DFT results

Zr3C2N in I4/mmm by r²SCAN -> per-atom electron population of the occupied Zr(4d) states 2.6, mean energy of the filled zirconium 4d states measured from the Fermi level -3.79 eV, per-atom electron population of the occupied C(2p) states 3.3, mean energy of the filled carbon 2p states measured from the Fermi level -3.13 eV, per-atom electron population of the occupied N(2p) states 4.2, mean energy of the filled nitrogen 2p states measured from the Fermi level -4.72 eV